First-principles data

As8 Ge3 Si1 Zn4 (#5) by HSE06 (remark: doubtful: it includes the strain energy of another functional's geometry) → formation energy referenced to the Ama2 phases of ZnGeAs2 and ZnSiAs2 3.816 meV/atom